Calculated properties

Formula, Space group, System, Theory, Remark, Result, expt.
triclinic RuVO2F6, P1, (001) surface plane, "HSE06, as a correction to r2SCAN+rVV10", -, "HSE06 ionization potential 10.54 eV; EA (HSE06, most stable surface) 8.13 eV", -
monoclinic As2S3 (arsenic trisulfide), P21/c, "(010) surface plane, against: water", "HSE06, as a correction to r2SCAN+rVV10", -, HSE06 ionization potential 6.13 eV; electron affinity χ calculated with HSE06 3.62 eV, -
LiBa2Mg2Al5N8, P-1, (01-1) surface, "HSE06, as a correction to r2SCAN", -, HSE06 ionization potential 2.98 eV; electron affinity χ calculated with HSE06 -0.60 eV, -
triclinic Li2VF6, P-1, (001) surface plane, "HSE06, as a correction to r2SCAN+rVV10", -, "HSE06 ionization potential 9.54 eV; EA (HSE06, most stable surface) 6.78 eV", -
Cu2BeSiS4, I-4, "(110) surface, against: water", "HSE06, as a correction to r2SCAN+rVV10", a learned potential puts a cut that couldn't be used 0.14 J/m² lower, HSE06 ionization potential 6.10 eV; electron affinity χ calculated with HSE06 3.11 eV, -
CsNaMg8Sb2Te6, P-3m1, (01-12) surface, "HSE06, as a correction to r2SCAN+rVV10", -, "HSE06 ionization potential 4.64 eV; EA (HSE06, most stable surface) 2.90 eV", -
NiV2O6, C2/m, (001) surface, "HSE06, as a correction to r2SCAN+rVV10", -, HSE06 ionization potential 7.71 eV, -
tetragonal CdF2 (cadmium fluoride), P42/mnm, (110) surface plane, "HSE06, as a correction to r2SCAN+rVV10", -, HSE06 ionization potential 9.83 eV; electron affinity χ calculated with HSE06 4.85 eV, "CdF2 (Fm-3m): ionisation energy = 11.7 eV (photoemission threshold, UPS); CdF2 (fluorite, Fm-3m): electron affinity = 4 eV (single crystal, photoemission yield)"
triclinic CuIn4SbF20, P-1, (001) surface plane, "HSE06, as a correction to r2SCAN+rVV10", -, "HSE06 ionization potential 12.34 eV; EA (HSE06, most stable surface) 9.11 eV", -
monoclinic Nd2MgGeO6, P21/c, "(010) surface plane, against: GaAs", "HSE06, as a correction to r2SCAN", 4f levels left out, HSE06 ionization potential 7.71 eV; electron affinity χ calculated with HSE06 1.11 eV, -
(H3O)Cd(HCl)Cl2F, C2/m, (001) surface, "HSE06, as a correction to r2SCAN+rVV10", -, "HSE06 ionization potential 9.15 eV; EA (HSE06, most stable surface) 5.20 eV", -
KTbCl4, P4/nbm, "(211) surface, against: Si", "HSE06, as a correction to r2SCAN+rVV10", about 0.4 eV less on a face of like energy; 4f levels left out, HSE06 ionization potential 8.04 eV; electron affinity χ calculated with HSE06 3.24 eV, -